First-principles data

Sn3GeO6 (space group R3) | r2SCAN+rVV10 | formation energy -1.6 eV per atom
ZrWMoS6, neutral S vacancy (next to 2 Mo and 1 W) in a sheet, 27-atom cell, from the pure elements | MACE-MPA-0 (machine-learned potential) | formation energy 2.5 eV
HfTiIr2Co2Zn2 (space group P-4m2), neutral Zn vacancy (site 1 of 2), 32-atom cell | BEEF-vdW (remark: doubtful: the average over energy may be far from the value at the Fermi level itself, and can even change the other way) | density of states within about 0.4 eV of the Fermi level 0.483 states/eV per atom
SrIrRh2Ga4 (space group R-3m), Ba_Sr, 1/4 substitution | r²SCAN | substitution energy 0.2 eV
MgCd2Cl6 (space group C2/m), 2D slab, thickness of 2 layers | LDA | electron effective mass 1.18 electron masses
AuCu2Sn3 (space group P63/mmc), neutral Au_Cu, 36 atoms per supercell, pure elements as reference | PET-OMat-S (machine-learned potential) | formation energy -0.3 eV
NbCo2Cu (space group Fm-3m) | r2SCAN-L | calculated band gap 0.0 eV
Pt2Te (space group C2/m) | MGGAC | density of states within about 0.4 eV of the Fermi level 0.417 states/eV per atom
Ti3Rh2In3 (space group P-62m), Hf_Ti, 1/9 substitution | vdW-DF-cx | density of states within about 0.4 eV of the Fermi level 0.656 states/eV per atom
CaLaZnIn (space group F-43m), (110) face, 8.0 Å slab | LDA | work function 3.6 eV
TaNbPd (space group P4/nmm), (100) face, 8.2 Å slab | HSE | work function 3.8 eV
Ti5Al2CN2 (space group R-3m), Pb_Ti (next to 6 N), 1/20 substitution | PET-MAD-S 1.6 (machine-learned potential) | substitution energy 9.3 eV
NiWO4 (nickel tungsten oxide) (space group P21/c), (010) face, 4.7 Å slab | GGA-PBEsol | electron affinity 6.3 eV
LaRu2Sb2, (101) film, about 8 Å thick (on the ordered crystal's own axes) | GGA-PBEsol | density of states within about 0.2 eV of the Fermi level 0.986 states/eV per atom
HfTa3C4 (space group I4/mmm), neutral V_Hf, 32 atoms per supercell, pure elements as reference | MACE-MPA-0 (machine-learned potential) | formation energy 5.7 eV
SrFeB (space group P4/nmm), (100) face, 3.7 Å slab | optB88-vdW (remark: doubtful) | largest spin moment on one atom 0.001 μB
BaIrPtO6 (space group P312), neutral V_O, 27 atoms/cell | OFR2 (remark: doubtful: the moment doesn't fit the electron count, so bands are partly filled on this k-mesh) | net spin moment of the cell 5.65 μB | largest spin moment on one atom 1.151 μB
Li2TaO3 (space group C2/m) | GGA-PBEsol | shear modulus (Hill average) 70.13 GPa | Young's modulus (Hill average) 175.2 GPa | Poisson's ratio (Hill average) 0.249 | longitudinal speed of sound in a polycrystal 5.438 km/s | transverse speed of sound in a polycrystal 3.145 km/s
Ti3Co2Cu (space group P-3m1), (10-10) face, 7.2 Å slab | GGA-PBEsol | surface energy 2.3 J/m²
YCu4Al2 (space group I4/mmm) | HSE | calculated band gap 0.0 eV
CdHg2Te3 (space group F222), (110) face, 4.5 Å slab | GGA-PBEsol | work function 4.5 eV
Nb4WC2N3 (space group P-6m2), Bi_W, 1/4 substitution | r²SCAN | density of states within about 0.4 eV of the Fermi level 0.407 states/eV per atom
CsKPH (space group P3m1) | PET-MAD-S 1.6+D3(BJ) (machine-learned potential) (remark: doubtful: it relaxed to a cell whose proportions differ from the given one's by over 8%) | volume 30 Å³ per atom
Al8AsP3Sb4 (space group C2) | GW (G₀W₀@r2SCAN) | calculated band gap 1.8 eV
Pd5Al2 (space group C2/c) | EAM (force field) | volume 15 Å³ per atom
Na6H2Cl3F (space group Cm) | r²SCAN | formation energy -1.6 eV per atom
triclinic CaGe2O5, Pt_Ca, 1/4 substitution | optB88-vdW (remark: doubtful: it includes the strain energy of another functional's geometry) | substitution energy 8.7 eV
Ir4Cu3O12 (space group Im-3), Mn substituting for Cu, 1 in 6 | r²SCAN (remark: doubtful) | substitution energy -3.5 eV
U2Rh2In (space group P4/mbm), (100) surface, 11.3 Å film | GGA-PBEsol | surface energy 1.8 J/m²
Ga2Al3P4Sb (space group Imm2), As_P (site 3 of 4), 1/12 substitution | SevenNet-0+D3(BJ) (machine-learned potential) | substitution energy 0.2 eV
Nb3Se4 (space group P63/m), Br_Se (6-fold site), 1/24 substitution | r2SCAN+SOC | density of states within about 0.4 eV of the Fermi level 0.390 states/eV per atom
Sc2Rh5B2Ge (space group P4/mbm) | MS0 | density of states within about 0.4 eV of the Fermi level 0.238 states/eV per atom